First-principles data

We ran HSE06 on r2SCAN geometries on a Zn atom (bonded to 4 O at 1.89 to 2.03 Å) in amorphous InGaZnO4 (cooled at 270 K/ps) (defect-free, quenched sample 8) (remark: such values missed their lab check; a learned potential made the glass) and found that its C_Q (e²qQ/h) of ⁶⁷Zn is 19.6 MHz. When the gas-phase dissociative ionization e⁻ + Ga(iPr)2 → Ga(iPr)⁺ + iPr + 2 e⁻ is calculated with r2SCAN-D4//ωB97X-D3(BJ) (remark: not checked against measurements), the 0 K thermochemical threshold energy is 7.97 eV. When CuAl (C2/m) (stoichiometric crystal, cell with β = 125°) is calculated with PBEsol + transition-state theory with r2SCAN vibrations (remark: the same calculation in r2SCAN missed its lab check on diffusion in compounds; leaves out a mechanism that could be faster; a lower path may exist), the Arrhenius activation energy of the c-axis mass-transport diffusion coefficient of Cu (not the tracer coefficient) at 300 °C is 1.69 eV, the lg D of Cu parallel to c at 100 °C, mass-transport diffusivity rather than tracer diffusivity, D in cm² s⁻¹ is -24.3, the lg D of Cu parallel to c at 300 °C, mass-transport diffusivity rather than tracer diffusivity, D in cm² s⁻¹ is -16.3 and the lg D of Cu parallel to c at 400 °C, mass-transport diffusivity rather than tracer diffusivity, D in cm² s⁻¹ is -14.1. When the reaction BCl3* → BCl2* + Cl* on Rh(111) is calculated with RPBE//rev-vdW-DF2 (remark: not checked against measurements), the reaction energy with each species adsorbed separately is -0.73 eV. We ran transition-state theory on PBE0-D3(BJ) on r2SCAN+rVV10 geometries on one Xe atom in amorphous SiO2 with one OH group to six Si (modelled as Si36O75H6) (remark: not checked against measurements; the glass is a bond-switching model; uncertain by an order of magnitude or more; a real film may be far more permeable) and found that its 5-cell median of log₁₀ permeability at 25 °C in the dilute limit, with permeability in mol·m/(m²·s·Pa) is -46.5, its 5-cell median of log₁₀ permeability at 200 °C in the dilute limit, with permeability in mol·m/(m²·s·Pa) is -34.5 and its 5-cell median of log₁₀ permeability at 400 °C in the dilute limit, with permeability in mol·m/(m²·s·Pa) is -28.4. We ran rev-vdW-DF2 on trifluoroacetylacetone (enol) adsorbed on bare Mo(110) (intact molecule, surface coverage 0.89 nm^-2) (remark: the same calculation in r2SCAN+rVV10 missed its lab check) and found that its Ead (negative values indicate attraction to the surface) is -2.79 eV. When the gas-phase dissociative ionization e⁻ + Ru(dmbd)(CO)3 → Ru(dmbd)(CO)2 + CO⁺ + 2 e⁻ (dmbd: 2,3-dimethylbutadiene) is calculated with B2GP-PLYP-D3(BJ)//ωB97X-D3(BJ) (remark: not checked against measurements), the 0 K thermochemical threshold energy is 15.90 eV. When the reaction CH2CH* → C2H2* + H* on Si-terminated C49-TiSi2(021) (axes a < c < b) is calculated with rev-vdW-DF2, the d(C–H) at the transition state for the bond being cleaved is 1.62 Å, the magnitude of the TS imaginary frequency with the slab atoms held fixed is 887 cm-1, the net adsorbate charge at the transition state from Bader analysis is -1.88 e and the zero-point energy correction to the forward activation energy is -0.20 eV.